Simulation summary

The (100) surface of Zr4N3 (I4/mmm) (6.8 Å film) was studied in HSE06, where its density of states within about 0.2 eV of the Fermi energy equals 0.364 states/eV per atom.
The (1 0 0) facet of Fe₅Ga (C2/m) (3.4 Å film) was studied in PBEsol, where its density of states within about 0.2 eV of the Fermi energy equals 0.926 states/eV per atom and its maximum atom-resolved spin moment equals 2.834 μB.
The (0 1 0) facet of Hf₅Zr₂N₂ (C2/m) (6.6 Å film) was studied in HSE06, where its density of states within about 0.2 eV of the Fermi energy equals 0.636 states/eV per atom.
Within HISS, SrMg₂InSn (I4mm) is found to have a density of states within about 0.2 eV of the Fermi energy of 0.203 states/eV per atom.
The (10-10) facet of calcium-intercalated graphite (CaC₆) (6.2 Å film) was studied in HSE06 (remark: doubtful), where its density of states within about 0.2 eV of the Fermi energy equals 0.175 states/eV per atom.
Ru₂Co₃Ni₂ (Cm) was studied in PBEsol, where its density of states within about 0.2 eV of the Fermi energy equals 1.377 states/eV per atom, its DOS spin polarization near EF equals -15.39 % and its maximum atom-resolved spin moment equals 1.253 μB.
The (1 0 0) facet of RhCo₅Ni₂ (Pmmn) (6.0 Å film) was studied in PBEsol, where its density of states within about 0.2 eV of the Fermi energy equals 0.979 states/eV per atom, its DOS spin polarization near EF equals -61.04 % and its maximum atom-resolved spin moment equals 1.898 μB.
The (11-20) facet of CoNiSn₄ (R-3m) (8.7 Å film) was studied in LDA (remark: doubtful), where its density of states within about 0.2 eV of the Fermi energy equals 0.778 states/eV per atom.
CaNi2Ga2 (I4/mmm) was studied in HSE06, where its density of states within about 0.2 eV of the Fermi energy equals 0.433 states/eV per atom.
Within HSE06, the (1 0 0) facet of SrMg₂PtIn (I4mm) (10.9 Å film) is found to have a density of states within about 0.2 eV of the Fermi energy of 0.473 states/eV per atom.
Within r2SCAN, Zr₃PtPd₂Al₃ (P-62m) is found to have a density of states within about 0.2 eV of the Fermi energy of 0.647 states/eV per atom.
Within PBEsol, the (0 1 0) facet of FePt₃Ni₄ (Immm) (5.6 Å film) is found to have a density of states within about 0.2 eV of the Fermi energy of 1.488 states/eV per atom and a maximum atom-resolved spin moment of 3.248 μB.